Calculated properties

Q: What does r2SCAN+rVV10 and HSE06 give for FeN2F2 [C2/m]?
A: The static permittivity is 3.8.